Simulation summary

1. Ti4CuNi in #123: DFT-PBEsol mean density of states in a window of roughly ±0.4 eV centred on EF 0.775 states/eV per atom, polycrystalline shear modulus in the Voigt-Reuss-Hill approximation 62.36 GPa, polycrystalline Young's modulus (Hill) 163.6 GPa, C11 235.0 GPa, C12 82.06 GPa, C13 123.8 GPa
2. Cs2ThI6, (111)-oriented film, ≈14-Å-thick layer with the outermost I substituted by Br, indices in the ordered crystal's lattice basis: DFT-HSE06 calculated energy gap 4.4 eV
3. SnSi5C6 in Cm, Ge substituting for Si (site 2 of 5), 1 in 15: DFT-r2SCAN energy of substitution 1.1 eV
4. Sc4InAlN6 in #10, lead-for-aluminum substitution (Pb_Al), substituted fraction x = 1/4: DFT-PBEsol energy of substitution 5.3 eV
5. Rh2PtAl in I-4m2, Ge substituting for Al, 1 in 8: r²SCAN+rVV10 mean density of states in a window of roughly ±0.4 eV centred on EF 0.967 states/eV per atom
6. Pb3SnS3Se in #160, neutral antisite lead on the selenium sublattice (Pb_Se), 32-atom host supercell, chemical potentials taken from the elemental phases: r²SCAN+rVV10 defect formation energy 3.2 eV
7. ZrW2MoS8 in Cm, neutral Li interstitial, 24-atom cell, from the pure elements: r²SCAN+SOC (remark: doubtful: it includes the strain energy of another functional's geometry) defect formation energy -2.3 eV
8. Fe5Al8 in #217, gold-for-aluminum substitution (Au_Al) (12-fold site), substituted fraction x = 1/16: DFT-HSE06 (remark: doubtful) total spin magnetic moment of the cell 20.38 μ_B
9. TaWMoP3 in #146, vanadium-for-tantalum substitution, substituted fraction x = 1/4: r²SCAN+SOC mean density of states in a window of roughly ±0.4 eV centred on EF 0.445 states/eV per atom
10. Mn2CoSb in #216, (1 1 0) slab, film thickness 4.2 Å: HSE03 mean density of states in a window of roughly ±0.2 eV centred on EF 0.297 states/eV per atom, degree of spin polarisation around EF -22.38 %, maximum atom-resolved spin moment 4.113 μ_B
11. Sn4S6SeTe in #156, neutral sulfur vacancy (V_S) (site 5 of 6), 36-atom supercell: r²SCAN+D3(BJ) mean density of states in a window of roughly ±0.4 eV centred on EF 0.143 states/eV per atom
12. Sc2AsSe in #194: DFT-PBEsol E_f -1.6 eV per atom